Simulation summary

C3HfNbTa in P3m1 | DFT-r2SCAN | electronic DOS in a window of about ±0.4 eV centered on the Fermi energy: 0.272 states/eV per atom
Mo3S4SeTe in Cm | r2SCAN+D3(BJ) | average volume per atom: 19.7 Å3/atom
zirconium titanate (ZrTiO4) in I4_1/a | DFT-PBEsol | direction-averaged optical dielectric constant: 6.093 | static refractive index n(0) averaged over directions: 2.468 | signed birefringence (n_ε − n_ω): -0.197 [experimental value: ZrTiO4 (Pbcn): refractive index = 2.2 (film, at 500 nm)]
CdMgS4Zn2 in P3m1, neutral Mg-on-S antisite (MgS) (next to 1 Mg and 3 Zn), 32-atom cell, from the pure elements | DFT-PBEsol | energy of formation: 4.47 eV
F4MgZn in Cmmm, neutral vacancy on the Zn sublattice (VZn), under -2% of biaxial strain in the (001) plane ({001} on the underlying tetragonal axes), 24-atom cell, from the pure elements | DFT-PBE | energy of formation: 8.44 eV
CTaV in P-3m1, substitutional Zr on the vanadium site (Zr_V), 1 in 8 | DFT-r2SCAN | electronic DOS in a window of about ±0.4 eV centered on the Fermi energy: 0.437 states/eV per atom
chalcopyrite cadmium tin diphosphide in I-42d | DFT-r2SCAN | average volume per atom: 25.5 Å3/atom
In4AlAs2Sb3 in R3m, (11-20) surface, 9.0 Å film | DFT-PBEsol | VBM depth below vacuum: 4.79 eV
HfSi4Ti in F222 | DFT-PBE | formation energy: -0.51 eV atom⁻¹
Ge2N4Si in I-42d, substitutional In on the Ge site (InGe), 1 in 8 | DFT-PBEsol | cell parameter a: 6.823 Å | unit-cell parameter c: 6.644 Å | mean dopant–neighbour distance over the 4 closest atoms: 2.077 Å | ΔV/V (per-atom volumes): 3.240 %
GeSi in R-3m, (10-10) surface plane, 6.9 Å film, hydrogen-capped | DFT-PBEsol | computed bandgap energy: 1.37 eV [experimental value: Si0.5Ge0.5 (alloy, amorphous): optical gap = 1.45 eV (film, hydrogenated a-Si,Ge:H, about 50 at.% Ge, glow discharge, Tauc plot)]
B2NP in R3m | SevenNet-0 (machine-learned potential) | average volume per atom: 8.7 Å3/atom